Calculated properties

1. Zn_Si substitutional defect at the (112) symmetric [1-10]-tilt grain boundary in C11b MoSi2, substituting for Si 2.8 Å from the boundary plane, one solute atom per 0.82 nm²: r2SCAN (remark: not checked against measurements) segregation energy from a substitutional site in bulk MoSi2 (negative if bound) -0.15 eV